Calculations on K2AcSbTe4 [P2/m, No. 10] with DFT-r2SCAN yield an energy of formation of -1.2 eV per atom.